| Crystal | Space group | Case | Functional | Remark | Result | measured |
|---|---|---|---|---|---|---|
| tetragonal Ti6GaAlC2 | P4/mmm | Mg replacing Ti (site 3 of 3), 8.33% Mg | GGA-PBEsol | - | DOS within ~0.4 eV of E_F 0.644 states/eV per atom | - |
| WMoGeSi3 | Amm2 | (010) surface, 4.6 Å film | r²SCAN | - | DOS within ~0.2 eV of E_F 0.538 states/eV per atom | - |
| Al2TeSe | - | neutral Se-on-Te antisite in a sheet, 36-atom cell | GGA-PBEsol | doubtful | ionisation energy 5.4 eV | - |
| monoclinic Cd2Zn8Te5SSe4 | Pm | - | Stillinger-Weber (force field) | - | modulus of rigidity (Hill average) 28.43 GPa; E_Hill 74.66 GPa; maximum phonon frequency at Γ (simulation cell) 407.2 cm-1; energy relative to the composition-weighted average of CdZn4S3Se2 and CdZn4Te3Se2 in their Cm forms -2.601 meV per atom; ν_H 0.313; longitudinal sound speed in the polycrystalline material 4.359 km s⁻¹ | - |
| orthorhombic WTa2 | Fmmm | (010) face, 4.6 Å film | PET-OMAD-S (machine-learned potential) | - | surface energy σ 2.8 J/m2 | - |
| fluorite-type lutetium dihydride | Fm-3m | (110) face, 7.0 Å film | r²SCAN | - | DOS within ~0.2 eV of E_F 0.233 states/eV per atom | - |
| pyrite-type nickel disulphide | - | - | GGA-PBEsol | - | E_form -0.4 eV per atom | formation enthalpy = -133.89 kJ/mol (298 K) |
| NiO | Fm-3m | (001) surface, 6.3 Å film | GGA-PBE | not the ground state; doubtful | average distance from each atom to its closest neighbor 2.075 angstrom; closest atom–atom distance 2.043 angstrom | - |